First-principles data

| compound | case | theory | remark | result |
|---|---|---|---|---|
| parallel bilayer of H-MoTe2 midway between AbA BcB and AbA CaC stacking | under a normal load of 1 GPa, stacking sequence read from the bottom, uppercase = anion | HSE06-D3(BJ) on r2SCAN+rVV10 geometries | not checked against measurements; sensitive to the layer spacing, which this method didn't relax | energy (enthalpy) relative to AbA BcB stacking 52.99 meV per unit cell |
| a parallel bilayer of MoS2 in AbA AbA stacking | under a vertical pressure of 0.5 GPa, sites lettered from the bottom, anions in capitals | optB86b-vdW | not checked against measurements; sensitive to the choice of valence shells | energy (enthalpy) relative to AbA BcB stacking 84.98 meV per unit cell; interlayer spacing between the facing atomic planes 3.567 Å |
| AA-stacked bilayer WS₂ (parallel, AbA AbA) | under a normal load of 1 GPa, stacking sequence read from the bottom, uppercase = anion | HSE06-D3(BJ) on r2SCAN+rVV10 geometries | not checked against measurements; sensitive to the layer spacing, which this method didn't relax | energy (enthalpy) relative to AbA BcB stacking 152.90 meV per unit cell |
| a parallel bilayer of WSe2 in AbA AbA stacking | under a vertical pressure of 1 GPa, sites lettered from the bottom, anions in capitals | r2SCAN+rVV10 | not checked against measurements | energy (enthalpy) relative to AbA BcB stacking 102.98 meV per unit cell; interlayer spacing between the facing atomic planes 3.720 Å |